Calculated properties

[r2SCAN] Ba2As3O6Br (space group No. 11): avg. Bader vol. (Ba) = 25.9 Å^3, avg. Bader vol. (As) = 19.4 Å^3, avg. Bader vol. (O) = 15.7 Å^3, avg. Bader vol. (Br) = 40.5 Å^3
[r²SCAN+U] BiCrIrO6 (space group No. 102): Ir 5d PDOS per atom integrated over occupied states = 6.5, band center ε_5d − E_F of occupied Ir states = -4.06 eV, O 2p PDOS per atom integrated over occupied states = 4.9, band center ε_2p − E_F of occupied O states = -4.47 eV
[r2SCAN] SrAgAl2 (space group No. 160): mean atomic volume = 24.9 A^3/atom
[r2SCAN] melilite-type Ca2ZnGe2O7: first-order pressure coefficient of the electronic gap = 4.2 meV/GPa, calculated band gap volume deformation potential = -0.37 eV, calculated dE_g^dir/d ln V = -0.37 eV, bulk modulus under hydrostatic loading = 88.8 GPa
[r²SCAN shifted to the HSE06 gap] KCu2(SO4)2(OH)2 (space group C2/m): long-wavelength limit of the optical refractive index n_∞ = 1.93, ε_∞ = 3.73, real refractive index (589 nm) = 2.26, birefringence Δn at long wavelengths = 0.410, birefringence (λ = 589 nm) = 0.918, threshold energy for direct absorption of 1 per micrometer = 2.21 eV
[r2SCAN] Ag2GaS3 (space group No. 9): first-neighbor distance r(Ga–S) = 2.26 Å, first-neighbor distance r(Ag–S) = 2.46 Å
[r²SCAN+U] Sr2FeSbO6 (space group No. 12): formation energy from the elements = -2.46 eV per atom
[r2SCAN] LaNi3Cu2 (space group No. 191): La 5d PDOS per atom integrated over occupied states = 2.5, band center ε_5d − E_F of occupied La states = -3.02 eV, La 4f PDOS per atom integrated over occupied states = 0.2, band center ε_4f − E_F of occupied La states = -2.04 eV, Ni 3d PDOS per atom integrated over occupied states = 8.9, band center ε_3d − E_F of occupied Ni states = -1.61 eV
[r2SCAN] EuAl3(BO3)4 (space group C2), 151Eu Mössbauer spectrum: Eu Mössbauer isomer shift with respect to EuF3 = 1.3 mm/s
[r2SCAN] Sc2PtSi (space group Amm2): density of electronic states at ε_F = 0.45 per eV per atom
[r²SCAN+U] Ba7Fe5Ge2O20 (space group No. 166): spin polarisation of the current = 100 %
[r²SCAN+rVV10] LaI2Br (space group Cmcm): avg. Bader vol. (La) = 22.1 Å^3, avg. Bader vol. (I) = 44.1 Å^3, avg. Bader vol. (Br) = 37.5 Å^3